Calculated properties

Within r²SCAN+rVV10, the reaction NMe2* + H* → HNMe2 (ligand's removal by adsorbed hydrogen; following HNMe2 → NMe2* + H*) on bare Cu(111) facet (lateral cell area of 0.88 nm²) is found to have a transition-state interatomic distance of the H–N bond made in the reaction of 1.77 Å, a length of the shortest of 3 scissile H–Cu bonds in the TS geometry of 1.73 Å, a TS bond length r(H–Cu), longest of 3 bonds broken in the reaction of 3.48 Å, a TS bond length of the shorter of the two N–Cu bonds that are cleaved of 1.96 Å, a TS bond length of the longer of the two N–Cu bonds that are cleaved of 2.81 Å and a ν_i(TS), lower bound of 993 cm⁻¹.
Within r²SCAN+rVV10, the reaction O-W(NtBu)2(NMe2)* + H → O-W(NtBu)2* + HNMe2 (ligand's removal by a hydrogen atom; following O-H* + W(NtBu)2(NMe2)2 → O-W(NtBu)2(NMe2)* + HNMe2; the grafted W is bonded to one O of the surface) on SiO2(101) (α-cristobalite, 4.9 single silanols/nm²) (lateral cell size 1.63 nm²) is found to have a TS bond length of the new H-N bond of 1.39 Å, a TS bond length of the scissile W-N bond of 2.17 Å and a lower bound on the magnitude of the unstable-mode frequency at the transition state of 1364 cm⁻¹.